r2SCAN run on BiZrS2 (space group R-3m) finished: unscreened Drude plasma energy = 5.33 eV, minimum Drude plasma frequency over polarization directions = 4.30 eV, lowest bulk plasmon energy = 8.17 eV, plasmonic figure of merit −ε′/ε″ at 633 nm = 0.12, solar absorptance of an opaque sample = 43 %, visible light transmission (VLT) through a 10 nm film = 51 %
r2SCAN run on tantalum diboride (space group I4₁/amd) finished: B NQCC (absolute value) = 0.238 MHz, maximum boron nuclear quadrupole resonance (NQR) frequency = 0.128 MHz
r2SCAN run on W₂RhPt (space group Pmm2) finished: real part of the dielectric constant at a wavelength of 633 nm = 6.3, imaginary permittivity ε″ at 633 nm = 25
r2SCAN+rVV10 shifted to the HSE06 gap run on CsCuS₄ (space group P2₁2₁2₁) finished: real part of the refractive index for E ∥ a at 589 nm = 2.79, index of refraction along b at a wavelength of 589 nm = 2.45, RI at 589 nm (along c) = 2.12
r2SCAN run on La₈Ni₂Ir (space group C2/m) finished: formation energy = -0.27 eV atom⁻¹
r2SCAN run on Sc₂AsP (space group P4/mmm) finished: imaginary part of the interband dielectric function at 3 eV = 12, imaginary part of the interband dielectric function at 5 eV = 9.4
r2SCAN+rVV10 run on TlRhUSe₃ (space group Cmcm) finished: zz component of the Tl electric-field-gradient tensor in its principal axis system = -2.29 ×10²¹ V/m², EFG asymmetry (Tl) = 0.08, zz component of the Rh electric-field-gradient tensor in its principal axis system = -10.6 ×10²¹ V/m², EFG asymmetry (Rh) = 0.67
r2SCAN+U run on RaW(PO4)2 (space group C2/m) finished: m* of holes at 3° from the normal to (100) = 6.0 m0, hole effective mass along b = 8.0 m0, effective mass of holes at 3° to the c-axis = 33 m0
r2SCAN run on hexagonal Th₂Co₇ finished: formation energy = -0.04 eV atom⁻¹
r2SCAN run on HfPd₆Al₅ (space group Immm) finished: spectral width of the indefinite-permittivity range = 0.00 eV, average interband ε₂ between 800 and 2500 nm = 35
r2SCAN+U run on U₂Np₃O₁₀ (space group P-1) finished: NV (300 K) = 2.5e+20 per cm³, splitting between the top valence band and the next same-spin band = 0.01 eV, splitting between the highest spin-up and highest spin-down valence states = 2.54 eV
r2SCAN run on TaMo₄Si₃ (space group I4/mcm) finished: Si–Si nearest-neighbor distance = 2.49 Å, Ta–Ta nearest-neighbor distance = 2.49 Å, first-neighbor distance r(Mo–Si) = 2.52 Å
r2SCAN run on Ta₄AuSiC₂ (space group P-6m2) finished: ρ × λ (worst axis) = 30.1 ×10⁻¹⁶ Ω m²
r2SCAN run on Ca3Ga3Sn2O12 (space group Ia-3d) finished: volume dependence of the magnetic moment, ∂ln m/∂ln V = 0.09, bulk modulus (K) = 129 GPa
r2SCAN run on Sr₃PdCu₃ (space group C2/m) finished: zz component of the Pd electric-field-gradient tensor in its principal axis system = 5.92 ×10²¹ V/m², EFG asymmetry (Pd) = 0.22, Pd NQCC (absolute value) = 94.4 MHz, maximum palladium nuclear quadrupole resonance (NQR) frequency = 28.1 MHz
r2SCAN+rVV10 run on CsAlTe3 (space group P21/c) finished: elastic constant C44 = 8.0 GPa, elastic constant C55 = 3.9 GPa, elastic constant C66 = 9.5 GPa, elastic constant C15 = 2.9 GPa, elastic constant C25 = 0.3 GPa, elastic constant C35 = -2.3 GPa